RPBE gives the (0001) surface of Pd2OsTe6 (space group P-31m) (remark: on (0001), next to Te) a RPBE activation energy for H2 dissociation from the gas phase of 1.21 eV, an E_TS for H2 dissociation in RPBE of 1.21 eV and a RPBE energy of H2 fragments coadsorbed on neighboring sites of 1.07 eV.
RPBE gives the (011) surface of MnP-type PtGe (space group Pnma) (remark: on (011), next to Pt) a RPBE activation energy for H2 dissociation from the gas phase of 0.86 eV, an E_TS for H2 dissociation in RPBE of 0.86 eV and a RPBE energy of H2 fragments coadsorbed on neighboring sites of 0.70 eV.
RPBE predicts that the (001) surface plane of Pt18Te17 (space group Cm) (remark: on the first side of (001), next to Pt) has a RPBE activation energy for H2 dissociation from the gas phase of 0.46 eV and an E_TS for H2 dissociation in RPBE of 0.46 eV.
RPBE predicts that the (112) surface of NiCu5Ge2 (space group P4/mmm) (remark: on (112), next to Ni) has a RPBE activation energy for H2 dissociation from the gas phase of 0.25 eV and an E_TS for H2 dissociation in RPBE of 0.25 eV.
RPBE predicts that the (001) surface of Ru4Zn2Si3 (space group I4/mmm) (remark: on (001), next to Zn) has a RPBE activation energy for H2 dissociation from the gas phase of 1.55 eV and an E_TS for H2 dissociation in RPBE of 1.55 eV.